{"compound": "Na3TlSe", "space_group": "I4/mmm", "method": "r2SCAN+rVV10", "spectral width of the transparent region above the lowest plasmon frequency [eV]": 0.14, "hyperbolic bandwidth [eV]": 1.78, "chroma C*": 42, "L*": 84, "red–green coordinate a*": -8, "color coordinate b*": 41}